Calculated properties

Crystal & System & Functional & Remark & Result \\
\hline
H$_2$O$_2$* dissociation to OOH* + H* on CH$_2$CHCH$_2$/Ir(111) with 2.9 CH$_2$CHCH$_2$ species/nm² & 1.03 nm² cell & rev-vdW-DF2 & this method missed its lab check on clean surfaces' barriers & activation barrier from the adsorbed reactant 0.43 eV \\
the reaction Ru(chd)(CO)3* → Ru(CO)3* + chd* on Al-terminated RuAl(100) precovered with 22.3 Ru per nm² & 1.61 nm² cell, chd: 1,3-cyclohexadiene & optB88-vdW//rev-vdW-DF2 & the same calculation in rev-vdW-DF2 missed its lab check on clean surfaces' barriers; the surface itself rearranges; the layer rearranges into a higher form than its reference, and a lower one may exist; an adsorbate's ring lies on the surface, and has nearly left its metal; it may split as it lands; the barrier may be too high, as the path starts above the reactants' lowest state; the program warned about an electronic state; the search may have missed a lower arrangement of the layer & activation barrier from the adsorbed reactant 0.36 eV \\
elementary step (CH3C5H4)* → cyclo[C(CH$_2$)CHCHCHCH]* + H* on the Rh(100) surface & - & RPBE//rev-vdW-DF2 & - & activation barrier from the adsorbed reactant 0.46 eV \\
(CH3)2NNH2(a) → N(CH3)2(a) + NH2(a) on chlorine-precovered ruthenium (0001) at 5.9 Cl nm⁻² & cell cross-section 1.02 nm^2 & optB88-vdW//rev-vdW-DF2 & the same calculation in rev-vdW-DF2 missed its lab check on clean surfaces' barriers & activation barrier from the adsorbed reactant 0.59 eV; energy of the transition state less that on the clean surface, both relative to the gas 0.54 eV \\
reaction Hf(N(CH3)2)(NH2)(Cp)* → Hf(N(CH3)2)Cp(NH)* + H* on Hf/N-terminated HfN(100) & - & optB88-vdW//rev-vdW-DF2 & the same calculation in rev-vdW-DF2 missed its lab check; the barrier may be too low, as DFT didn't follow the whole path & activation barrier from the adsorbed reactant 0.85 eV \\
reaction Mo(CH2CHCH2)Cp(CO)2* → Mo(CH2CHCH2)Cp(CO)* + CO* on Mo(321) precovered with 1.8 CH2CHCH2 per nm² & 1.67 nm² cell & r2SCAN+rVV10//rev-vdW-DF2 & the same calculation in rev-vdW-DF2 missed its lab check on clean surfaces' barriers; the layer rearranges into a higher form than its reference, and a lower one may exist; an adsorbate's ring lies on the surface, and has nearly left its metal; the search may have missed a lower arrangement of the layer & activation barrier from the adsorbed reactant 0.41 eV \\
reaction NiCp(NO)* → Ni(Cp)* + NO* on Al/Ni-terminated NiAl(110) precovered with 2.1 CH3CH(CH2)CH3 per nm² & 0.94 nm² cell & RPBE//rev-vdW-DF2 & - & activation barrier from the adsorbed reactant 0.72 eV; energy of the transition state relative to the gas-phase reactant 0.47 eV; energy of the transition state less that on the clean surface, both relative to the gas 0.38 eV \\